Computed values

DFT (PBEsol) predicts that tetragonal TiNbCo4 (P4_122, tetragonal) has a heat of formation of -0.27 eV per atom. DFT (r2SCAN) predicts that rhombohedral NiCr2SnO6 (R3, rhombohedral) ((11-20)-plane biaxial strain: +0.75%) has a total magnetic moment per atom of 0.40 μ_B/atom.